Calculated properties

Q: What does DFT (PBEsol) give for LaIn2AuO6 [P-1] (remark: doubtful)?
A: The electron effective mass m* is 1.50 m_0.

Task: estimate the DFT (PBEsol) result for rhombohedral CaLuOP [R-3m].
Answer: electron effective mass m* 1.62 m_0

Q: What does DFT (r2SCAN) give for orthorhombic La2LiNaS2Se4Sr2 [Amm2]?
A: The electron effective mass m* is 0.58 m_0.

Task: estimate the r2SCAN+D3(BJ) result for CdIn2SnO6 [R3].
Answer: electron effective mass m* 0.20 m_0

Q: What does r2SCAN+D4 give for rhombohedral BrHOTh [R-3m]?
A: The electron effective mass m* is 2.89 m_0.

Task: estimate the DFT-LDA result for Mg2SeTe [P4/mmm].
Answer: electron effective mass m* 0.23 m_0

Task: estimate the hybrid DFT (HSE06) result for rhombohedral AlF6Li2Na [R-3].
Answer: electron effective mass m* 0.63 m_0

Q: What does WC give for tetragonal Ca2O7Sn2Sr [I4/mmm]?
A: The electron effective mass m* is 0.34 m_0.

Task: estimate the DFT (r2SCAN) result for ScInAl2N4 [Cm].
Answer: electron effective mass m* 0.64 m_0

Q: What does r2SCAN+rVV10 give for monoclinic ClISb2Se2 [C2/m]?
A: The electron effective mass m* is 0.27 m_0.

Task: estimate the PBEsol+D3(BJ) result for monoclinic ordered Al0.25In0.75Se2 [Cm].
Answer: electron effective mass m* 0.15 m_0

Task: estimate the DFT (r2SCAN) result for tetragonal ordered Ga0.8Al0.2As [I-4].
Answer: electron effective mass m* 0.07 m_0

Q: What does DFT (PBEsol) give for trigonal BaIO6Rh [P312] (remark: doubtful)?
A: The electron effective mass m* is 1.24 m_0.

Q: What does DFT (r2SCAN) give for SrPb3Se4 [Cmmm] (remark: doubtful)?
A: The electron effective mass m* is 0.17 m_0.

Q: What does r2SCAN+D3(BJ) give for Ga2I3Br [C2] (remark: doubtful: it relaxed to a cell whose proportions differ from the given one's by over 8%)?
A: The electron effective mass m* is 0.38 m_0.

Q: What does DFT (PBEsol) give for tetragonal Pd4Sb4Zr3 [I-42m]?
A: The electron effective mass m* is 0.50 m_0.

Q: What does v2-sregTM give for rhombohedral Bi2CaO6Zr [R3]?
A: The electron effective mass m* is 0.91 m_0.

Q: What does r2SCAN+rVV10 give for trigonal AlGaSTe [P3m1] (remark: doubtful)?
A: The electron effective mass m* is 0.50 m_0.

Task: estimate the DFT (r2SCAN) result for tetragonal Cu2MgTe4Zr [I-42m].
Answer: electron effective mass m* 0.48 m_0

Task: estimate the r2SCAN+SOC result for rhombohedral Cd2MgTe4Zn [R3m].
Answer: electron effective mass m* 0.12 m_0

Task: estimate the DFT (r2SCAN) result for rhombohedral Hf2S3Se3Ti [R3].
Answer: electron effective mass m* 0.66 m_0

Task: estimate the DFT (PBEsol) result for rhombohedral I6K2LuTl [R3].
Answer: electron effective mass m* 0.63 m_0

Q: What does DFT (r2SCAN) give for trigonal F6GaPbTl [P3]?
A: The electron effective mass m* is 0.70 m_0.

Q: What does DFT (PBEsol) give for rhombohedral BiKSTe [R3m]?
A: The electron effective mass m* is 0.16 m_0.